Simulation summary

AuAg$_2$ (space group I4/mmm), (001) biaxial strain, ε = +1%
functional: LDA
electronic density of states near the Fermi level (within about 0.2 eV): 0.284 states/eV per atom
Fermi-surface average of v$_F$: 11.62 10⁵ m/s

CuMoNbTi (space group F$\bar{4}$3m), (001) biaxial strain, ε = +1%
functional: r²SCAN+SOC
electronic density of states near the Fermi level (within about 0.2 eV): 0.948 states/eV per atom
Fermi-surface average of v$_F$: 3.421 10⁵ m/s
energy relative to the unstrained structure: 1.721 meV per atom
avg. in-plane stress (+ = tension): 1.846 GPa

VTa$_2$CN$_2$ (space group Cm), at the lattice parameters of Ta$_2$NbCN$_2$
functional: revTPSS
electronic density of states near the Fermi level (within about 0.2 eV): 0.606 states/eV per atom

corundum V$_2$O$_3$, (10$\bar{1}$0) biaxial strain, ε = -1%
functional: MGGAC
electronic density of states near the Fermi level (within about 0.2 eV): 0.458 states/eV per atom
degree of spin polarisation around E$_F$: 99.60 %
largest single-site spin moment (m$_{max}$): 1.890 μ_B
observed: unstrained V2O3 (R-3c): ordered moment 1.2 μB (for V)